At the r2SCAN+rVV10 level, Rb3La3PaSe8 (R-3m) shows an absolute value of eQV_zz/h at the lanthanum nucleus of 28.5 MHz and a frequency of the uppermost La NQR line of 6.08 MHz.